Simulation summary

Q: What does PW91 give for a sheet of Pt2SeS3 (remark: doubtful: it includes the strain energy of another functional's geometry)?
A: The energy of mixing from PtS2 and PtSe2 as such sheets is 6.667 meV/atom.